DFT results

Crystal & System & Method & Remark & H interstitial migration barrier along [$\bar{1}$01] [eV] & H interstitial migration barrier along [1$\bar{2}$1] [eV] \\
\hline
H diffusion along the coincidence interface of Ir(111) with Al-terminated α-Al$_{2}$O$_{3}$(0001) & domain-matched at 3:1 surface unit cells, 30° twist, Al$_{2}$O$_{3}$ carrying strains of -1.1% and -1.1% & DFT (PBEsol) & the same calculation in r2SCAN missed its lab check; an idealized interface; the cell's two interfaces act on each other across the thin layer & 0.22 & 0.22 \\